Q: What does r2SCAN+rVV10 give for a sheet of ZrTi2Te6 in P-31m (2 layers)?
A: The calculated E_g is 0.0 eV.

Q: What does AM05 give for gold-site lithium in Cu-Au-Sn compound CuAuSn in I4/mmm (sublattice concentration 1/10)?
A: The electronic density of states near the Fermi level (within about 0.4 eV) is 0.315 states/eV per atom.